## 3C-carborundum, Al_Si-C_Si, in its lowest form at each charge
r2SCAN results
remark: not checked against measurements
lowest principal value of the defect elastic dipole, q = +1, Fermi energy at the valence-band maximum (expansion positive): -6.9 eV
elastic dipole P_mid (intermediate eigenvalue, positive for outward expansion of the crystal), charge +1, E_F = VBM: -5.5 eV
largest eigenvalue of the defect force-dipole tensor at charge +1, with the Fermi level at the valence band edge (positive when the defect expands the lattice): 0.2 eV

## Ta (P42/mnm), C trapped at a vacancy, the lowest of the inequivalent Ta sites, C next to 7 Ta, host Ta displaced off the lattice sites, including the vacancy's formation, C taken from diamond
r2SCAN results
remark: not checked against measurements
heat of solution without zero-point correction: 1.99 eV

## non-polar Pbcn phase of Hf0.5Zr0.5O2 with 6.25% of the cations replaced by Y and 6.25% by Ta, clamped to the polar phase's (001) plane at 0% biaxial strain, in its own lowest orientation, one quasi-random Hf14Zr14Y2Ta2O64 cell
PBEsol results
remark: not checked against measurements
total energy difference with respect to the Pca2_1 ferroelectric film: 90.6 meV per formula unit

## amorphous form of InGaZnO4, In atom (neighbours O at 2.06, 2.18, 2.20, 2.21, 2.27 and 2.32 Å; nearest metal Ga at 3.08 Å; 6.27 Å from the defect) at an O vacancy holding one H (charge 0; as H on metal; the missing O was bonded to 3 In and 1 Zn; nearest metals Zn at 1.8 Å, In at 2.2 Å, In at 2.4 Å, In at 2.4 Å and Ga at 3.7 Å)
r2SCAN results
remark: not checked against measurements; a learned potential made the glass; it may ionize in a larger cell; this method's Ga and In couplings were 30 to 70% too small in two measured radicals; the isotropic part lacks core polarization; this form is never the stable one in HSE06
isotropic hyperfine interaction with the indium-115 nucleus: 132 MHz
¹¹⁵In A-tensor principal value (smallest by absolute value): 128 MHz
A_mid(¹¹⁵In) (hyperfine principal value of intermediate magnitude): 129 MHz
¹¹⁵In A-tensor principal value (largest by absolute value): 138 MHz

## near-interface V_W in a-Al2O3/1L WSe2, 3.2 Å into the monolayer WSe2 from interface 2, at a site bonded to 6 Se
r2SCAN+rVV10 results
remark: one site in one model; includes a wider rearrangement of the stack; the carrier is trapped on other atoms nearby; not converged with the cell's size; a broken-symmetry spin state; the same calculation in HSE06 missed its lab check
effective correlation energy U for defect charge q = -2: 0.17 eV
effective correlation energy U for defect charge q = -3: 0.47 eV

## oxidative addition PtCl2(CO)2(g) + HBr(g) → PtHBrCl2(CO)2(g)
transition-state theory with Eckart tunneling on ωB97M-V//ωB97X-D3(BJ) results
remark: this method missed its lab check on rates; may be far slower at low pressure
log₁₀ reaction probability per collision (100 °C, high-pressure limit): -27.0
log₁₀ reaction probability per collision (200 °C, high-pressure limit): -22.2
log₁₀ reaction probability per collision (300 °C, high-pressure limit): -19.0
log₁₀ reaction probability per collision (400 °C, high-pressure limit): -16.8

## In-Zn-O in the amorphous phase (In:Zn at. ratio 1:5), O atom (bonded to 1 In and 3 Zn; 3.21 Å from the defect) at an O vacancy holding two H (charge +2; as one H on metal and a hydroxyl; the missing O was bonded to 4 Zn; nearest metals Zn at 1.9 Å, Zn at 2.0 Å, Zn at 2.2 Å, Zn at 2.4 Å and Zn at 2.7 Å)
HSE06 on r2SCAN geometries results
remark: such values missed their lab check; a learned potential made the glass
¹⁷O C_Q: -1.89 MHz

## bare monoclinic-phase HfO2 (-111) substrate, Ti atom (in C9H21O3Ti; bonded to 3 O, and to 2 O of the surface) of the adsorbed product of the step Ti(OiPr)4 → Ti(OiPr)3* + OiPr*, coverage 0.76 per nm²
HSE06 ΔSCF on r2SCAN+rVV10 geometries results
remark: its lab check passed, but had no case like this; its calibration, in a metal, may not carry over; the product may have lower forms; less sure, as electrons probably drifted into a level that the hole pulls down; less sure for a transition metal in a compound
Ti 2p3/2 binding energy (referenced to the vacuum level of the adsorbate-free surface, calibrated to one measured line): 463.08 eV

## atomic N adsorbed on Al-terminated Ni2Al3(10-11)
RPBE//rev-vdW-DF2 results
remark: the same calculation in rev-vdW-DF2 missed its lab check
formation energy referenced to gas-phase NH3 and H2: -0.86 eV

## amorphous phase of In-Ga-Zn-O with 1:4:1 cation stoichiometry, Zn atom (bonded to 4 O; 3.21 Å from the defect) at interstitial H (charge -1; as H on metal; nearest metals Ga at 1.8 Å, In at 1.9 Å, Ga at 2.8 Å, Ga at 3.0 Å and Zn at 3.2 Å)
r2SCAN results
remark: not checked against measurements; a learned potential made the glass; usually not the lowest form at this charge; without the cell's charged background, about 0.2 eV higher per unit of positive charge; with the core hole its sign may differ
initial-state Zn 1s core-level binding energy shift relative to the Zn average in the defect-free film: -0.04 eV
initial-state Zn 1s core-level binding energy shift relative to the same atom in the defect-free structure: -0.29 eV

## the reaction AlI3* → AlI2* + I* on Al/Sc-terminated Al3Sc(111) precovered with 7.7 Br per nm², 1.16 nm² cell
rev-vdW-DF2 results
Al-I bond length in the transition state (breaking bond): 3.91 angstrom
transition-state imaginary-mode wavenumber with immobile slab atoms, sign dropped: 13 cm⁻¹
net Bader charge of the adsorbate at the transition state: 0.43 e
E_ZPE(TS) − E_ZPE(IS): -0.01 eV

## NiSi (Pnma), added Ga atom, having taken the site of one Ni, which it pushed off
r2SCAN results
partial charge on gallium from Bader analysis: 0.39 e
magnetic moment on the Ga atom: 0 μB
V_rel: 20.7 Å^3
d_min(Ga-Ni): 2.38 angstrom
d_min(Ga-Si): 2.44 angstrom

## In-Ga-O in the amorphous phase (In:Ga at. ratio 1:2), O atom (neighbours Ga at 2.02 Å (which has 4 O), In at 2.10 Å (5 O), Ga at 2.20 Å (5 O), In at 2.23 Å (5 O); 2.4 Å from the defect) at an O vacancy (charge 0; the missing O was bonded to 3 In and 1 Ga; nearest metals Ga at 1.8 Å, In at 2.0 Å, In at 2.0 Å, In at 2.8 Å and In at 3.6 Å)
HSE06 on r2SCAN geometries results
remark: such values missed their lab check; a learned potential made the glass
¹⁷O C_Q: 3.30 MHz
η_Q: 0.74

## freestanding Hf0.5Zr0.5O2 membrane with (111) faces and 6 cation layers, derived from the polar oIII polymorph (Pca2_1), polar axis c, Hf and Zr in alternate planes, 1×2 cell, with 2 × (OH⁻ added on the positive face and H⁺ added on the negative face), doped with 2 Y for Hf and 1 O vacancy per 91 Å² cell, dopants in the outermost cation layer at the polarization's positive face
PBEsol on r2SCAN+rVV10 geometries results
remark: not checked against measurements; includes a lasting rearrangement of the host
ΔE_sol (host + bixbyite Y2O3 → doped host + monoclinic HfO2): -1.035 eV per Y

## the reaction MoO2Cl2* → MoOCl2* + O* on Si-terminated Mo3Si(110) precovered with 17.7 Mo per nm², 1.35 nm² cell
optB88-vdW//rev-vdW-DF2 results
remark: the same calculation in rev-vdW-DF2 missed its lab check on clean surfaces' barriers; the barrier may be far too high, as the path may not begin at the reactant's lowest pose
E_TS − E(gas-phase reactant): -6.82 eV

## MgCl2(10-14), ligand transfer Cl* + HI → I* + HCl, which hands I to a top Mg atom (originally bonded to 5 Cl), 1.56 nm² cell
r2SCAN+rVV10 results
remark: the saddle may be that of another motion
r(I-Mg) at the TS, bond formed: 2.90 angstrom
r(H-Cl) at the TS, bond formed: 1.29 angstrom
H-I separation at the saddle point (bond broken in the reaction): 4.19 angstrom
r‡(Cl-Mg), shorter of two cleaved bonds: 2.87 angstrom
Cl-Mg interatomic distance at the saddle point, longer of two bonds the reaction breaks: 3.41 angstrom
lower bound on the barrier's imaginary frequency along the reaction coordinate at the transition state: 243 cm⁻¹

## In-Ga-O in the amorphous phase (In:Ga at. ratio 2:1), O atom (bonded to 2 In and 1 Ga; 2.97 Å from the defect) at an O vacancy holding two H (charge +2; as one H on metal and a hydroxyl; the missing O was bonded to 2 In and 1 Ga; nearest metals Ga at 1.9 Å, In at 2.2 Å, In at 2.2 Å, In at 3.4 Å and In at 3.7 Å)
HSE06 on r2SCAN geometries results
remark: such values missed their lab check; a learned potential made the glass
¹⁷O C_Q: -6.55 MHz

## amorphous In-Ga oxide (In:Ga = 1:1), O atom (bonded to 3 In and 1 Ga; 3.67 Å from the defect) at an O vacancy holding one H (charge -1; as H on metal; the missing O was bonded to 3 In and 1 Ga; nearest metals Ga at 1.7 Å, In at 2.0 Å, In at 2.4 Å, In at 2.7 Å and In at 2.9 Å)
HSE06 on r2SCAN geometries results
remark: such values missed their lab check; a learned potential made the glass; the structure isn't a minimum in HSE06; it may ionize in a larger cell; metals trap two of the electrons, and in HSE06 such forms are almost never as stable as charge +1
¹⁷O C_Q: 4.22 MHz

## second transition state in the aqueous cleavage of the Si-Si bond of SiH(OSiH3)2-SiH3 (a cluster model of silicon's native oxide) by water (helped by NH3), 3 further explicit waters, etchant at 1 mol/L, associative path; at this point: Si-Si breaks
ωB97M-V/SMD//B3LYP-D4 results
Si-Si Wiberg bond order (bond to the leaving group): 0.33
net atomic charge of the silicon centre from intrinsic atomic orbitals: 1.53 e
intrinsic atomic orbital (IAO) charge of the departing silicon: -0.19 e

## reconstructed amorphous SiO2 with free OH after addition of HCl at 2.8 per nm², recoil ejection of H2O from the surface, kick along the outward normal to the group H2O as a whole, which has no covalent bonds to the surface and whose O lies 0.83 Å below the highest atom, 1.45 nm² cell at 0 K
r2SCAN results
remark: not checked against measurements; a learned potential made the glass
energy to remove a neutral H2O fragment to infinity without any relaxation: 1.00 eV

## amorphous phase of In-Ga-Zn-O with 2:3:1 cation stoichiometry, O atom (bonded to 1 In and 2 Ga at 1.82 to 2.11 Å), defect-free, quenched sample 4
r2SCAN results
remark: such values missed their lab check; a learned potential made the glass
¹⁷O C_Q: 4.58 MHz
η_Q: 0.29

## RuCp2 adsorbed on bare β-Si3N4(0001), coverage 0.67 per nm², intact
rev-vdW-DF2//r2SCAN+rVV10 results
remark: not checked against measurements; partly dissociated, with a bond stretched by over 18%; the surface is metastable, as it has a lower form
adsorption energy, negative when adsorption is favourable: -3.16 eV

## Li and Ta co-doped wurtzite GaN (4.17% and 4.17% of cation sites, respectively), stress-free, one quasi-random Ga44Li2Ta2N48 cell
r2SCAN+rVV10 results
remark: not checked against measurements
lattice parameter a: 3.193 angstrom
c-axis lattice parameter: 5.178 angstrom

## polar orthorhombic (Pca21) ZrO2 with Mg on 6.25% of the cation sites and compensating vacancies on 3.12% of the O sites, clamped to the polar phase's (001) plane at -2% biaxial strain, in its own lowest orientation, one quasi-random Zr30Mg2O62 cell
r2SCAN+rVV10 results
ECN(Mg): 5.4
average bond distance of Mg to its bonded neighbors: 2.084 angstrom
ECN(Zr): 6.5
average bond distance of Zr to its bonded neighbors: 2.134 angstrom
ECN(O): 3.4
average bond distance of O to its bonded neighbors: 2.131 angstrom

## trigonal tungsten hemicarbide (P-31m), Re_i
PBEsol on r2SCAN geometries results
remark: not checked against measurements
solution energy of Re relative to bulk Re: 6.19 eV

## cubic Y2O3 (Ia-3), interstitial Pd, in the lowest form on its migration path
HSE06 results
remark: the supercell may bias an open shell's anisotropy; not checked against measurements
lowest principal value of the defect elastic dipole, q = +2, Fermi energy at the valence-band maximum (expansion positive): 8.7 eV
elastic dipole P_mid (intermediate eigenvalue, positive for outward expansion of the crystal), charge +2, E_F = VBM: 8.7 eV
largest eigenvalue of the defect force-dipole tensor at charge +2, with the Fermi level at the valence band edge (positive when the defect expands the lattice): 10.5 eV

## RhCl(PF3)2* → Rh(PF3)2* + Cl* on Rh(211) precovered with 11.2 B/nm², 1.78 nm² cell
harmonic transition-state theory on rev-vdW-DF2 results
remark: this method missed its lab check on clean surfaces' barriers; the surface itself rearranges; a bond is so stretched that an adsorbate may be little more than its pieces; it may split as it lands; only an estimate, as no saddle converged; may be too fast, as any rise to the separated fragments isn't counted
log10 of the forward rate constant in s⁻¹ at 200 °C: 10.3
log10 of the forward rate constant in s⁻¹ at 300 °C: 10.7
log10 of the forward rate constant in s⁻¹ at 400 °C: 11.0

## pristine GaAs(110), C atom (bonded to H, O and 2 C) of intact adsorbed AlMe2(OiPr), coverage 0.74 per nm²
PBEsol ΔSCF on r2SCAN+rVV10 geometries results
remark: its lab check passed, but had no case like this
C 1s binding energy (referenced to the vacuum level of the adsorbate-free surface, calibrated to one measured line): 291.24 eV

## wurtzite GaN (P63mc), Ge on Ga's site next to Mn on Ga's site, in its lowest form at each charge
r2SCAN results
remark: not checked against measurements
lowest principal value of the defect elastic dipole, q = +1, Fermi energy at the valence-band maximum (expansion positive): -5.3 eV
elastic dipole P_mid (intermediate eigenvalue, positive for outward expansion of the crystal), charge +1, E_F = VBM: 3.4 eV
largest eigenvalue of the defect force-dipole tensor at charge +1, with the Fermi level at the valence band edge (positive when the defect expands the lattice): 4.7 eV

## perovskite SrTiO3:Ba,Hf (2 Ba_Sr + 2 Hf_Ti per 8 f.u.), one quasi-random cell, stress-free, space group Cc
PBEsol results
remark: not checked against measurements
calculated bandgap energy: 2.40 eV

## rock-salt magnesium monoxide, Al_Mg-Ti_Mg, charge +1, spin 1, about C2v symmetry, nucleus: Mg with 6 O at 2.09 to 2.30 Å, 2.98 Å from the atom with the most spin, mean of 2 alike
r2SCAN on HSE06 geometries results
remark: the isotropic part lacks core polarization
A_iso(²⁵Mg): 0.31 MHz
axial component b of the ²⁵Mg hyperfine tensor (A_∥ = A_iso + 2b): -0.20 MHz

## hexagonal titanium carbosilicide (P6_3/mmc), vanadium interstitial
RPBE on r2SCAN geometries results
remark: not checked against measurements
solution energy of V relative to bulk V: 1.96 eV